Computed values

NaPbTiRuO6 (Cm) / r2SCAN+rVV10 / computed bandgap energy: 0.1 eV
SrGa2 (P6/mmm) / DFT (r2SCAN) / ρ_calc: 4.90 g cm⁻³ / energy of cohesion: 3.09 eV/atom / density of states at the Fermi energy: 0.38 per eV per atom
Li2NiZrO4 (I-4m2) / DFT (r2SCAN) / total magnetic moment per atom: 0.0 μ_B/atom
Cs3Zr2Cl9 (R-3c) / r2SCAN+rVV10 / ρ_calc: 3.61 g cm⁻³ / energy above the convex hull of competing phases: 8 meV/atom / energy of cohesion: 4.18 eV/atom